## BaSrRu2O6 (space group P4/mmm), biaxially strained by -1.5% in the (001) plane
SevenNet-l3i5 (machine-learned potential) results
strain energy per atom: 5.009 meV atom⁻¹
average in-plane stress (tensile positive): -4.133 GPa

## B4N3As (space group Pmm2)
r²SCAN results
theoretical electronic band gap: 0.00 eV

## Mg2HfTiO6 (space group Pmm2)
PBE results
ρ: 4.537 g/cm^3
⟨dNN⟩: 1.930 Å
a-axis length: 3.830 Å
lattice parameter b: 7.613 Å
lattice parameter c: 4.656 Å
average nearest-neighbor distance at the 4-coordinate Mg site: 2.088 Å

## GeY2Sb2Te7 (space group P3m1), -3% biaxial strain in the (0001) plane
LDA results
theoretical electronic band gap: 0.47 eV

## Sc2Ge2Te5 (space group P-3m1)
rVV10 results
incompressibility: 36 GPa

## CaBAs (space group C2/m), -3.6% biaxial strain in the (001) plane
r²SCAN results
DOS within ~0.2 eV of EF: 0.603 states/eV per atom
strain energy per atom: 12.74 meV atom⁻¹
average in-plane stress (tensile positive): -2.835 GPa

## rock-salt HfC
SCAN results
DOS within ~0.2 eV of EF: 0.126 states/eV per atom
direction-averaged Drude plasma frequency: 3.638 eV
bulk resistivity × MFP, directional mean: 27.92 10⁻¹⁶ Ω m²

## ZrTiNi2Si4 (space group Pm), +4.5% (010) biaxial strain, out-of-plane dimension fixed
LDA results
⟨dNN⟩: 2.440 Å
shortest Ni–neighbor distance in the first coordination shell: 2.348 Å
distance from Ni to its farthest first-shell neighbor: 2.742 Å

## RbKPb2I6 (space group P4/mmm)
MACE-MPA-0 (machine-learned potential) results
remark: without LO-TO splitting
highest-frequency Γ mode without LO–TO splitting: 128 cm^-1

## IrIn6Si2O8 (space group Fm-3m), biaxially strained by -2.4% in the (001) plane
PBE results
strain energy per atom: 6.770 meV atom⁻¹
average in-plane stress (tensile positive): -2.747 GPa

## TiMoN (space group P3m1)
PBEsol results
single-crystal elastic constant C13: 158.9 GPa
single-crystal elastic constant C33: 443.1 GPa
single-crystal elastic constant C44: 103.7 GPa
direction-averaged Drude plasma frequency: 4.896 eV
in-plane Drude plasma frequency: 4.781 eV
c-axis Drude plasma frequency: 5.119 eV

## Be2Hf2AlSb (space group P-6m2), +0.8% biaxial strain in the (0001) plane
LDA results
lattice strain Δd/d0 of the (0001) planes: -0.755 %